First-principles data

At the revTPSS level, the (110) surface of RhTaO4 in I41md (4.7 Å film) shows an E_vac − E_CBM of 6.13 eV.

According to PET-OMAD-S (machine-learned potential), ordered ReSi0.5Ge0.5 in P21, monoclinic has an arithmetic mean of the Voigt and Reuss shear moduli of 97.85 GPa, a Young's modulus (Voigt–Reuss–Hill average) of 258.1 GPa, a ν_H of 0.319, a polycrystalline longitudinal sound velocity of 5.121 km/s, a transverse elastic wave velocity in the polycrystal of 2.642 km/s and a Debye temperature from elastic constants of 365.3 K.

According to DFT (PBE), a (010) surface slab of CoCuSi2 (≈11-Å-thick layer, indices in the ordered crystal's lattice basis) has a density of states N(E) averaged over approximately E_F ± 0.2 eV of 0.508 states/eV per atom.

According to r2SCAN meta-GGA, Mo substituting for Ta in TaV2 Laves phase in Fd-3m, cubic (substituted fraction x = 1/8) (remark: doubtful) has a density of states N(E) averaged over approximately E_F ± 0.4 eV of 0.881 states/eV per atom.

At the PBE+D3(BJ) level, a nanosheet of α-titanous chloride in R-3, rhombohedral (1 layer thick) shows a density of states N(E) averaged over approximately E_F ± 0.2 eV of 0.686 states/eV per atom, a spin polarization near the Fermi level of 99.99 % and a largest atomic spin magnetic moment of 0.835 μ_B.

According to revPBE, Al substituting for Si in tetragonal WSi2 in I4/mmm (1 in 18) (remark: doubtful) has a density of states N(E) averaged over approximately E_F ± 0.4 eV of 0.171 states/eV per atom.

At the DFT (PBEsol) level, a neutral Li vacancy in LiTi3S6 in P-3m1, trigonal (40-atom supercell, elemental reference states) (remark: doubtful: it includes the strain energy of another functional's geometry) shows a defect formation enthalpy ΔH_f of 1.78 eV.

At the DFT (PBE) level, ZrOs2 in P63/mmc shows a density of states N(E) averaged over approximately E_F ± 0.4 eV of 0.920 states/eV per atom.

At the DFT (PBEsol) level, the (10-11) face of hR3-calcium disilicide (12.9-Å-thick slab) shows a surface energy σ of 1.04 J m-2.

According to DFT (PBEsol), K2Ag8Te3Se3 in Pmm2, orthorhombic has an atomic volume of 24.4 Å3/atom.

At the PBE0 level, Ac2O2BrCl in P4mm, tetragonal (remark: doubtful: it includes the strain energy of another functional's geometry) shows an alloy formation enthalpy from the P4/nmm parent compounds AcOCl and AcOBr of 4.904 meV/atom.

According to WC, HfSi3O8 in P2, monoclinic has a computed largest eigenvalue gap in the neighborhood of the Fermi level of 4.699 eV and a computed energy separation between the highest filled and lowest empty states of 4.699 eV.